{"formula": "Pb₄Si₃", "sg": "R3m", "xc": "DFT (PBEsol)", "V/N [Å3/atom]": 30.4}